compound & space group & method & local orbital moment on the most magnetic species [μ_B] \\
\hline
MnSeTe & P3m1, no. 156 & rVV10 & 0.054 \\